According to DFT-LDA, YScTa<sub>2</sub>N<sub>4</sub>O<sub>2</sub> (Cm) (remark: doubtful: it includes the strain energy of another functional's geometry) has an enthalpy of mixing ΔH<sub>mix</sub> from the Ima2 end members YTaN<sub>2</sub>O and ScTaN<sub>2</sub>O of 4.734 meV/atom.